{"formula": "Bi1 K3 S6 Y2", "sg": "C2/m, no. 12", "xc": "HSE", "calculated band gap [eV]": 3.57}
{"formula": "TiTaNb4", "sg": "C2/m", "xc": "r²SCAN", "elastic constant (C46) [GPa]": 1.8}
{"formula": "Sc3HfCu4", "sg": "R-3m", "xc": "r²SCAN", "permittivity at 633 nm (ε1)": -1.7, "permittivity at 633 nm (ε2)": 8.8}
{"formula": "C5H6N2OS", "sg": "P2_1/c, no. 14", "xc": "r2SCAN+rVV10", "energy of formation [eV per atom]": -0.24}
{"formula": "C3H6Br2Cu2N6", "sg": "P21/m", "xc": "r2SCAN+rVV10", "remark": "elastically unstable", "elastic constant (C44) [GPa]": -1.5, "elastic constant (C55) [GPa]": 11.3, "elastic constant (C66) [GPa]": 5.8, "elastic constant (C15) [GPa]": -2.6, "elastic constant (C25) [GPa]": -5.3, "elastic constant (C35) [GPa]": -7.0}
{"formula": "Cl5 Gd1 Ra1", "sg": "C2/c, no. 15", "xc": "r2SCAN+rVV10", "nearest neighbours (Gd–Cl) [Å]": 2.72, "nearest neighbours (Ra–Cl) [Å]": 3.24}
{"formula": "I6 Rb2 Tc1", "sg": "Fm-3m, no. 225", "xc": "r2SCAN+rVV10", "electron density of states mass [m_e]": 2.0, "effective density of conduction states at 300 K [per cm³]": 6.8e+19, "distance to the next conduction band of its spin [eV]": 0.16, "hole mass [m_e]": 1.0, "hole density of states mass [m_e]": 3.0, "effective density of valence states at 300 K [per cm³]": 1.3e+20}
{"formula": "Sr6Rh2Au", "sg": "P-31m", "xc": "r²SCAN", "remark": "metallic, and in good metals electrons carry most of the heat", "bulk over shear modulus": 2.46, "longitudinal sound speed [km/s]": 2.95, "transverse sound speed [km/s]": 1.52, "mean sound speed [km/s]": 1.70, "Debye temperature [K]": 151, "minimum lattice thermal conductivity [W/(m K)]": 0.30}
{"formula": "Ti3Mn2Ga3", "sg": "P-62m", "xc": "r²SCAN", "quadrupole coupling size (Mn) [MHz]": 10.6, "highest NQR line (Mn) [MHz]": 3.18, "field gradient Vzz (Ga) [×10²¹ V/m²]": -7.28, "field gradient's asymmetry (Ga)": 0.68, "quadrupole coupling size (Ga) [MHz]": 30.1, "highest NQR line (Ga) [MHz]": 16.2}
{"formula": "B1 Mn1 Ti1", "sg": "P-62m, no. 189", "xc": "r²SCAN", "interband ε2 (0.5 eV)": 34, "interband ε2 (0.75 eV)": 35, "interband ε2 (1 eV)": 30, "interband ε2 (1.25 eV)": 31, "interband ε2 (1.5 eV)": 31, "interband ε2 (2 eV)": 23}
{"formula": "Ca1 In4 La1 Pt2", "sg": "Amm2, no. 38", "xc": "r²SCAN", "shear modulus [GPa]": 32.1, "Young's modulus [GPa]": 85.0, "Poisson ratio": 0.32, "density [g/cm³]": 9.17, "hydrostatic bulk modulus [GPa]": 79.2, "universal anisotropy index": 1.1}
{"formula": "Al1 Cu1 Ga1 V1", "sg": "Pmmm, no. 47", "xc": "r²SCAN", "states at the Fermi level per eV per atom of its element (V 3d)": 0.85, "states at the Fermi level per eV per atom of its element (Cu 3d)": 0.062, "states at the Fermi level per eV per atom of its element (Ga 4s)": 0.005, "states at the Fermi level per eV per atom of its element (Ga 4p)": 0.089, "states at the Fermi level per eV per atom of its element (Al 3p)": 0.064}
{"formula": "Ag2ZnAl3", "sg": "P63/mmc", "xc": "r²SCAN", "colour CIELAB (L*)": 92, "colour CIELAB (a*)": -1, "colour CIELAB (b*)": 1, "colour CIELAB (C*)": 1}
{"formula": "Mg2WO5", "sg": "Cmcm", "xc": "HSE", "calculated least direct gap [eV]": 4.28, "calculated band gap with spin-orbit coupling [eV]": 3.88, "calculated least direct gap with spin-orbit coupling [eV]": 4.25}
{"formula": "Ca2MnO4", "sg": "I4/mmm", "xc": "r2SCAN+U", "energy above hull [meV/atom]": 7, "density [g/cm³]": 4.11, "experiment": "density = 4.067 g/cm³ (K2NiF4 type, powder, 298 K, from measured lattice constants, X-ray density)"}
{"formula": "Cs3TlCr2Br9", "sg": "P-3m1", "xc": "r2SCAN+U+rVV10", "energy of formation [eV per atom]": -1.41}
{"formula": "Al3 Co1 Ta2", "sg": "R-3m, no. 166", "xc": "r²SCAN", "nearest neighbours (Co–Al) [Å]": 2.46, "nearest neighbours (Ta–Al) [Å]": 2.90}
{"formula": "C34H26Co2N8O10", "sg": "P-1, no. 2", "xc": "r2SCAN+rVV10", "electrons per atom (filled shells, N 2p)": 3.3, "band centre from the valence band top (filled shells, N 2p) [eV]": -5.96, "electrons per atom (filled shells, H 1s)": 0.6, "band centre from the valence band top (filled shells, H 1s) [eV]": -7.14}
{"formula": "Na2PdH2", "sg": "I4/mmm", "xc": "r²SCAN", "field gradient Vzz (Na) [×10²¹ V/m²]": 0.59, "field gradient's asymmetry (Na)": 0.00, "quadrupole coupling size (Na) [MHz]": 1.49, "highest NQR line (Na) [MHz]": 0.745, "field gradient Vzz (Pd) [×10²¹ V/m²]": -20.3, "field gradient's asymmetry (Pd)": 0.00}
{"formula": "Li1 Pa3 Rb3 S8", "sg": "R-3m, no. 166", "xc": "r2SCAN+rVV10", "hole mass (in the ab plane) [m_e]": 7.5}
{"formula": "Fe1 K3 Np2 O9", "sg": "P-3m1, no. 164", "xc": "r²SCAN", "electron density of states mass [m_e]": 15, "effective density of conduction states at 300 K [per cm³]": 1.5e+21, "distance to the next conduction band of its spin [eV]": 0.00, "hole mass [m_e]": 25, "hole density of states mass [m_e]": 20, "effective density of valence states at 300 K [per cm³]": 2.3e+21}
{"formula": "LaYMn2Si4", "sg": "Pm", "xc": "r²SCAN", "states at the Fermi level per eV per atom of its element (La 5d)": 0.52, "states at the Fermi level per eV per atom of its element (La 4f)": 0.087, "states at the Fermi level per eV per atom of its element (Y 4d)": 0.52, "states at the Fermi level per eV per atom of its element (Mn 3d)": 0.68, "states at the Fermi level per eV per atom of its element (Si 3p)": 0.15}
{"formula": "inverse perovskite La3InO", "xc": "r2SCAN+rVV10", "electrons per atom (filled shells, In 5p)": 2.2, "band centre from the Fermi level (filled shells, In 5p) [eV]": -1.46, "electrons per atom (filled shells, O 2p)": 4.7, "band centre from the Fermi level (filled shells, O 2p) [eV]": -5.49}
{"formula": "Al1 O4 Ta1", "sg": "Pbcn, no. 60", "xc": "r²SCAN", "quadrupole coupling size (Ta) [MHz]": 869, "highest NQR line (Ta) [MHz]": 180}